Simulation summary

r2SCAN predicts that Sr2Ag3AlGe4 [P-4m2] has a closest Ag–Ge contact distance of 2.59 angstrom, a closest Al–Ge contact distance of 2.66 angstrom and a closest Sr–Ag contact distance of 3.30 angstrom.
r²SCAN+rVV10 gives monoclinic Lu2Br3 [C2/m, no. 12] a closest Lu–Br contact distance of 2.75 angstrom.
r²SCAN+rVV10 predicts that AgTe3I [Pmna] has a shortest Te–Te bond length of 2.75 angstrom, a closest Ag–Te contact distance of 2.79 angstrom and a closest Ag–I contact distance of 2.90 angstrom.
r2SCAN gives monoclinic PaBa2N3 [C2/m, no. 12] a closest Pa–N contact distance of 2.33 angstrom and a closest Ba–N contact distance of 2.66 angstrom.